DFT results

ThOS in P4/nmm
functional: rev-vdW-DF2
heat of formation: -3.22 eV per atom

rock-salt LuN
functional: HSE06
heat of formation: -1.85 eV per atom
observed: formation enthalpy = -72.2 kcal/mol (NaCl type)

HfGeO4 in I41/a
functional: revPBE
heat of formation: -2.35 eV per atom

AgHf in P4/nmm
functional: r2SCAN+D4
heat of formation: -0.10 eV per atom